DFT results

With transition-state theory on HSE06-D3(BJ)//r2SCAN+rVV10, we obtain for the reaction O-W(NtBu)2(NMe2)* + N2H4 → O-W(NtBu)2(NHNH2)* + HNMe2 (co-reactant's ligand exchange; following O-H* + W(NtBu)2(NMe2)2 → O-W(NtBu)2(NMe2)* + HNMe2; the grafted W is bonded to one O of the surface) on hydroxylated α-cristobalite SiO₂(101) (single silanols, 4.9 OH/nm²) (A_cell = 1.63 nm²) (remark: r2SCAN+rVV10 missed its lab check on barriers; a higher saddle may lie on the way; a lower path may exist) a log10 of the reaction rate per free site (s⁻¹) from the gas phase at 1 Torr and 100 °C of -5.0, a log10 of the reaction rate per free site (s⁻¹) from the gas phase at 1 Torr and 200 °C of -3.7, a log10 of the reaction rate per free site (s⁻¹) from the gas phase at 1 Torr and 300 °C of -2.8, a log10 of the reaction rate per free site (s⁻¹) from the gas phase at 1 Torr and 400 °C of -2.1, a common logarithm of the rate coefficient in s⁻¹ for reaction from the adsorbed state at T = 100 °C of -2.6 and a common logarithm of the rate coefficient in s⁻¹ for reaction from the adsorbed state at T = 200 °C of 0.8. With transition-state theory on r2SCAN+rVV10, we obtain for the reaction SiH3CH3(g) + H* → SiH2CH3* + H2(g) (exchange with a surface group; the two bonds swap partners) at a surface Si atom on H-terminated Si(111) (in-plane supercell area 1.15 nm²) (remark: not checked against measurements) a log10 of the reaction rate per free site in s⁻¹ from the gas at 1 Torr and 400 °C of -14.1, a log10 of the reaction rate per free site in s⁻¹ from the gas at 1 Torr and 600 °C of -10.2, a log10 of the reaction rate per free site in s⁻¹ from the gas at 1 Torr and 800 °C of -7.7 and a log10 of the reaction rate per free site in s⁻¹ from the gas at 1 Torr and 1000 °C of -5.9. Calculations on the reaction GeH3CH3(g) → GeH2CH3* + H* (dissociative adsorption) at the two atoms of one dimer (bare Ge and bare Ge) on clean Ge(001)-2×1 (2.56 nm² cell) with transition-state theory on rev-vdW-DF2//r2SCAN+rVV10 (remark: r2SCAN+rVV10 missed its lab check on barriers) yield a log10 of the reaction rate per free site in s⁻¹ from the gas at 1 Torr and 300 °C of -0.8, a log10 of the reaction rate per free site in s⁻¹ from the gas at 1 Torr and 400 °C of -0.4, a log10 of the reaction rate per free site in s⁻¹ from the gas at 1 Torr and 500 °C of -0.1, a log10 of the rate coefficient in s⁻¹ for crossing the barrier out of the adsorbed state at 300 °C of 6.6, a log10 of the rate coefficient in s⁻¹ for crossing the barrier out of the adsorbed state at 400 °C of 7.5 and a log10 of the rate coefficient in s⁻¹ for crossing the barrier out of the adsorbed state at 500 °C of 8.1. Calculations on the etch step (*N)3SiF + HCl(g) → (*N)2SiClF + *NH (HCl breaking the Si-N back bond) on amorphous Si3N4 with 4.3 NH2 and 4.3 NH per nm² (at the Si that starts bonded to F at 1.60, N at 1.73, N at 1.76 and N at 1.78 Å, whose 1.73 Å bond breaks, 1.16 nm² cell) with transition-state theory on RPBE//r2SCAN+rVV10 (remark: r2SCAN+rVV10 missed its lab check on barriers; a higher saddle may lie on the way; a lower path may exist; its edge-sharing tetrahedra may be unusually reactive; one patch of a glass that a learned potential made; one site of one small amorphous model; the surface is metastable, as it has a lower form) yield a log10 of the reaction rate per free site in s⁻¹ from the gas phase at 1 Torr and 250 °C of -8.6 and a log10 of the reaction rate per free site in s⁻¹ from the gas phase at 1 Torr and 600 °C of -4.3.